Computed values

According to DFT (PBE), Ta3NbO10 in Pmm2 has a volume of 12.7 A^3/atom.
At the PET-OMat-S (machine-learned potential) level, ordered Mg$_{0.5}$Zn$_{0.5}$Se in P3m1 shows a volume of 25.3 A^3/atom.
At the GFN1-xTB (tight binding) level, ordered Ge$_{0.75}$Si$_{0.25}$ in R3m shows a volume of 23.7 A^3/atom.
At the DFT (PBEsol) level, GaAlO3 in Cm (-4.5% biaxial strain in the (001) plane) shows a volume of 9.4 A^3/atom.